First-principles data

Q: What does PET-OMat-S (machine-learned potential) give for MoWPt4 (P6/mmm)?
A: The energy of mixing from MoPt2 and WPt2 in the P6/mmm structure is -1.050 meV/atom.